Computed values

We ran HSE06-D3(BJ) on r2SCAN+rVV10 geometries on a bilayer of α-In2Se3-type Ga2Se3 (fourfold side down) in AbBcA AcCbA stacking (sites lettered from the bottom, anions in capitals) (remark: not checked against measurements; sensitive to the layer spacing, which this method didn't relax) and found that its energy relative to AbBcA BaAcB stacking is 119.79 meV per unit cell.
When a bilayer of α-In2Se3 (fourfold side down) with its upper layer shifted 5/6 of the cell's long diagonal from AbBcA AcCbA stacking (sites lettered from the bottom, anions in capitals, AbBcA BaAcB is at 1/3) is calculated with r2SCAN+rVV10 (remark: not checked against measurements; rough, as the gap is nearly or fully closed; a layer's own planes slip at some shifts, so it may keep its form only by symmetry), the energy relative to AbBcA BaAcB stacking is 55.66 meV per unit cell, the interlayer spacing between the facing atomic planes is 3.442 Å and the electrostatic potential step (vacuum above minus below) is -2480.8 mV.
We ran optB86b-vdW on a bilayer of α-In2Se3-type Ga2S3 (fourfold side down) in AbBcA CbBaC stacking (stacking order: bottom → top, anions: uppercase) (remark: not checked against measurements; sensitive to the choice of valence shells) and found that its energy relative to AbBcA BaAcB stacking is 1.88 meV per unit cell and its interlayer spacing between the facing atomic planes is 3.103 Å.